Compound & Space group & Theory & Remark & Energy relative to the R-3m structure [meV/atom] \\
\hline
Sb & Pm-3m & DFT-PBE & doubtful: it includes the strain energy of another functional's geometry & 64.26 \\